Calculated properties

compound	symmetry	functional	reflectance (450 nm) [%]	reflectance (550 nm) [%]	reflectance (633 nm) [%]	reflectance (650 nm) [%]
V6MnGe	Pm-3	DFT (r2SCAN)	56	63	64	64
BiMo2S2	P21/m	DFT (r2SCAN)	45	43	42	41
LaNiAu	C2/m	DFT (r2SCAN)	51	55	55	55
AuSn$_4$Se$_2$S	No. 10	r2SCAN+rVV10	61	59	59	59
strontium nickel zinc germanide (Sr$_2$NiZn$_3$Ge$_4$)	No. 115	DFT (r2SCAN)	51	45	50	52
Sr-Zn-Ga compound Sr$_4$ZnGa	No. 123	r2SCAN+rVV10	47	65	67	66
Ti$_3$BTe	No. 11	DFT (r2SCAN)	48	49	51	51
WRu4Ga3	R-3m	DFT (r2SCAN)	54	53	51	50
Sc2RhAl	Fm-3m	DFT (r2SCAN)	40	29	31	34
copper silicide (CuSi)	No. 62	DFT (r2SCAN)	65	63	58	57
Zr-V-Ni compound Zr$_2$VNi$_9$	No. 123	DFT (r2SCAN)	65	65	65	65
PdCu6Ga	P-6m2	DFT (r2SCAN)	62	71	73	73
L10 iron palladium	No. 123	DFT (r2SCAN)	56	59	63	63
Ba-Cd compound BaCd$_2$	No. 74	DFT (r2SCAN)	52	59	61	60
Sr-Pt-Ga-Sn compound Sr$_2$PtGa$_4$Sn$_2$	No. 139	DFT (r2SCAN)	61	56	59	60
NiRh2In3	P-3m1	DFT (r2SCAN)	41	44	49	49